Calculations on a surface Ta atom (bonded to H and 3 N, and to O of the adsorbate; level with the adsorbate-free surface's top heavy atom) beside reacted hexafluoroacetylacetone (enol) (split into C5HF6O2 (on Ta) and H (on Ta)) on bare θ-TaN(0001), ending in Ta (coverage = 1.12/nm2) with RPBE ΔSCF on r2SCAN+rVV10 geometries (remark: its lab check passed, but had no case like this; the surface is metastable, as it has a lower form; other products may be lower) yield a core-level Ta 4f7/2 binding-energy shift (relative to the substrate's own line) of -0.31 eV.